crystal  theory  remark  result
interface between Cr(110) and ZnWO4(010) (wolframite type)  r²SCAN+rVV10 with HSE06 band edges  -  electron barrier 0.67 eV
Nb5Si3 on Si(001), with segregated Zn  r²SCAN with HSE06 band edges  this method failed its lab check  electron barrier 0.42 eV; hole barrier 0.70 eV
F-43m ZnS(110) covered by Fd-3m LiZn(111)  r²SCAN+rVV10 with HSE06 band edges  this method failed a lab check: a barrier's change between two metals on one substrate  electron barrier 1.28 eV; hole barrier 2.12 eV
PtGa2/4H-SiC(000-1) Schottky contact  r²SCAN with HSE06 band edges  this method failed its lab check  electron barrier 1.32 eV; hole barrier 1.82 eV
La5Si3 on Si(111), with segregated Zr  r²SCAN with HSE06 band edges  this method failed its lab check  electron barrier 0.31 eV; hole barrier 0.81 eV
HfZn2/c-BN(110) Schottky contact  r²SCAN with HSE06 band edges  this method failed its lab check  electron barrier 2.81 eV; hole barrier 2.97 eV
ZrNi2Si2/O-terminated diamond(001) Schottky contact  r²SCAN with HSE06 band edges  this method failed its lab check  electron barrier 3.59 eV; hole barrier 1.70 eV
monolayer WSe2/Pd(100)  r²SCAN+rVV10 with HSE06 band edges  this method failed a lab check: a barrier's change between two contacts, against spectra  electron barrier 1.089 eV; hole barrier 0.66 eV
Pnma PtSi(100) on R-3 CaSnO3(01-12)  r²SCAN+rVV10 with HSE06 band edges  this method failed a lab check: a barrier's change between two metals on one substrate  electron barrier 1.70 eV; hole barrier 3.11 eV
YB2/AlGaN2(10-10) Schottky contact  r²SCAN with HSE06 band edges  this method failed its lab check  electron barrier 1.74 eV; hole barrier 2.44 eV
Y2C/InAlAs2(001) Schottky contact  r²SCAN with HSE06 band edges  this method failed its lab check  electron barrier 0.01 eV; hole barrier 1.35 eV
Pd3B/ZnO(10-10) Schottky contact  r²SCAN with HSE06 band edges  this method failed its lab check  electron barrier -0.01 eV; hole barrier 2.51 eV
interface between Pt(111) and MgSiN2(010) (β-NaFeO2 type)  r²SCAN+rVV10 with HSE06 band edges  -  electron barrier 3.48 eV
YPd3 on O-terminated diamond(110)  r²SCAN with HSE06 band edges  this method failed its lab check  electron barrier 3.02 eV; hole barrier 2.28 eV
I4_1/a HfGeO4(103) covered by I4_1/amd YSi2(101)  r²SCAN+rVV10 with HSE06 band edges  this method failed a lab check: a barrier's change between two metals on one substrate  electron barrier 2.10 eV; hole barrier 4.15 eV
R3m NiS(02-21) on Cmce KO(010)  r²SCAN+rVV10 with HSE06 band edges  this method failed a lab check: a barrier's change between two metals on one substrate  electron barrier 3.30 eV; hole barrier 0.94 eV